DFT results

compound & case & functional & remark & result \\
\hline
splitting of YF$_{2}$(H$_{2}$O)-OY(OH)$_{2}$(H$_{2}$O) (Y$_{2}$O$_{3}$ model cluster) at the Y–O bond by H$_{2}$O$_{2}$ (its O–O bond remaining unbroken) under aqueous conditions & 3 further explicit waters, etchant at 1 mol/L, a path on which the metal first binds the new group & PBE0-D3(BJ)/SMD//B3LYP-D4 & this method missed its lab check; includes the metal's uptake of water; the metal may hold too few waters; forms with a further bridge, which can be much lower, were left out & relative Gibbs energy of the pre-reactive complex (25 °C, separated reactants as zero) -68.9 kJ/mol; ΔG$_{TS1}$ relative to the sum of the isolated reactants (Y–O bond making, T = 25 °C) -52.4 kJ/mol; Gibbs energy change at 25 °C from the separated reactants to the first intermediate (bond uncleaved, metal bearing a new group other than water) -58.6 kJ/mol; Gibbs energy of the 2nd intermediate with respect to the infinitely separated reactants at 25 °C (bond retained, new group other than water coordinated to the metal) -74.5 kJ/mol; ΔG of INT3 vs. separated reactants (bond intact, new ligand other than H2O on the metal, 25 °C) -72.3 kJ/mol; G$_{rel}$ of the 4th TS (Y–O bond-breaking step, 25 °C, separated reactants as reference) -37.5 kJ/mol \\
the aqueous cleavage of the Si-Si bond of Si(SiH3)3-SiH3 (a cluster model of silicon) by acid hydrolysis with H3O⁺ & 3 further explicit waters, etchant at 1 mol/L, dissociative path & r2SCAN-D4/SMD//B3LYP-D4 & this method missed its lab check; probably too high, as the hydronium must stay beside the bond & relative Gibbs energy of the pre-reactive complex (25 °C, separated reactants as zero) 36.8 kJ/mol; Gibbs energy of the first transition state relative to the separated reactants (Si-Si breaks and 2 H transfers, 25 °C) 202.2 kJ/mol; G(intermediate) − G(separated reactants) at 25 °C (bond cleaved, no new bond in its place) 180.7 kJ/mol; free energy of the Si–O bond-forming/H-transfer transition state TS2 at 25 °C relative to the reactants at infinite separation 190.6 kJ/mol; Gibbs free energy of the product complex relative to the separated reactants at 25 °C 14.3 kJ/mol \\